## amorphous In-Ga-Zn-O (In:Ga:Zn = 2:1:2), O atom (bonded to 3 In at 2.07 to 2.16 Å), quenched sample no. 2, free of defects
DFT-r2SCAN results
remark: such values missed their lab check; a learned potential made the glass
C_Q (e²qQ/h) of ¹⁷O: 4.92 MHz
η (EFG): 0.37

## isolated system of one neutral copper atom and one neutral xenon atom, lowest-lying state found, rV(r)/(Z_1Z_2) in atomic units
scalar-relativistic r2SCAN results
remark: not checked against measurements
screening function χ at an internuclear separation of 2.2 Å: 5.03e-05
screening function χ at an internuclear separation of 2.4 Å: 8.95e-06
screening function χ at an internuclear separation of 2.6 Å: -6.19e-06